First-principles data

Ca3Ga4Al2 intermetallic (C2/m, #12), neutral Al_Ca center (12-fold site), 27-atom cell, from the pure elements by PET-OMAD-S (machine-learned potential) => formation energy 2.36 eV
Mg2TiSn intermetallic (P4/mmm, #123), neutral N_i center, 32-atom cell, from the pure elements by optB88-vdW (remark: doubtful: it includes the strain energy of another functional's geometry) => formation energy -2.59 eV
HfNbIn intermetallic (I4mm, #107), neutral Nb_In center, 27-atom cell, from the pure elements by DFT-PBEsol => formation energy 0.15 eV
As2O3, neutral V_O center (site 2 of 3) in a sheet, 20-atom cell, O-rich by r2SCAN+rVV10 (remark: doubtful: it includes the strain energy of another functional's geometry) => formation energy 3.21 eV
Pb8S5SeTe2 (P2/m, #10), neutral Te_S center (site 3 of 3), 32-atom cell, from the pure elements by DFT-PBEsol => formation energy 0.34 eV
Sn3Ge3Si10 (Cm), neutral Sn vacancy (next to 1 Ge and 3 Si), 32-atom cell, from the pure elements by r2SCAN+rVV10 => formation energy 3.39 eV
Al4P3As (Pmm2, #25), neutral V_As center, 32-atom cell, from the pure elements by SevenNet-l3i5 (machine-learned potential) => formation energy 3.70 eV
Sr3Pd6Bi2Sb (strontium palladium bismuth antimonide) (P-3m1, #164), neutral V_Pd center, 36-atom cell, from the pure elements by r2SCAN+D3(BJ) (remark: doubtful: it includes the strain energy of another functional's geometry) => formation energy 0.88 eV
PdNiZn5 intermetallic (P4/mmm, #123), neutral Ni_Zn center (14-fold site), 28-atom cell, from the pure elements by DFT-r2SCAN => formation energy -0.28 eV
La3Cu4Zn7 intermetallic (C2/m, #12), neutral V_Zn center (next to 3 Cu and 5 Zn), 28-atom cell, from the pure elements by DFT-HSE06 (remark: doubtful: it includes the strain energy of another functional's geometry) => formation energy 1.38 eV
NaSrRhF6 (sodium strontium rhodium fluoride) (P312, #149), neutral O_i center, 27-atom cell, from the pure elements by DFT-r2SCAN => formation energy 1.28 eV
rhombohedral CaUO4, neutral V_U center, 24-atom cell, from the pure elements by DFT-HSE06 (remark: doubtful: it includes the strain energy of another functional's geometry) => formation energy 23.96 eV
Fe2Co5Si (iron cobalt silicide) (Pbam, #55), neutral Co_Si center, 32-atom cell, from the pure elements by DFT-r2SCAN => formation energy 1.01 eV
Ta7Cr intermetallic (R-3m, #166), neutral B_i center, 32-atom cell, Cr-rich by DFT-r2SCAN => formation energy -0.58 eV
W4STe7 (Cm), neutral Te-on-W antisite (site 3 of 4), 24-atom cell, from the pure elements by rev-vdW-DF2 (remark: doubtful: it includes the strain energy of another functional's geometry) => formation energy 2.91 eV
Ta2W3MoN6 (tantalum tungsten molybdenum nitride) (P3m1, #156), neutral V_Mo center, 48-atom cell, from the pure elements by DFT-r2SCAN => formation energy 0.37 eV
ZrSSe (Pmn2_1, #31), neutral V_Se center (site 2 of 2), 24-atom cell, from the pure elements by DFT-r2SCAN (remark: doubtful: it includes the strain energy of another functional's geometry) => formation energy 3.59 eV
La3SO3 (R-3, #148), neutral Cu_i center, 28-atom cell, from the pure elements by DFT-r2SCAN => formation energy 0.79 eV
Ni4Zn3Ga intermetallic (Pmma, #51), neutral V_Ni center (site 2 of 2), 32-atom cell, from the pure elements by DFT-PBEsol => formation energy 0.93 eV
TaP (tantalum phosphide) (I4_1md, #109), neutral Al_i center, 36-atom cell, P-rich by MACE-MPA-0 (machine-learned potential) => formation energy 2.74 eV
Cs4BeP2 (cesium beryllium phosphide) (R-3m, #166), neutral V_Be center, 28-atom cell, from the pure elements by DFT-r2SCAN => formation energy 1.62 eV
Ti2Ir6B (P4/mmm), neutral B vacancy, 36-atom cell, from the pure elements by SevenNet-0 (machine-learned potential) => formation energy -0.27 eV
ZrCrCN (R3m, #160), neutral V_Zr center, 28-atom cell, from the pure elements by DFT-HSE06 (remark: not the ground state; doubtful: it includes the strain energy of another functional's geometry) => formation energy 8.40 eV
HfTi2C3 (hafnium titanium carbide) (I4/mmm, #139), neutral V_C center (next to 4 Hf and 2 Ti), 30-atom cell, from the pure elements by DFT-HSE06 (remark: doubtful: it includes the strain energy of another functional's geometry) => formation energy 0.72 eV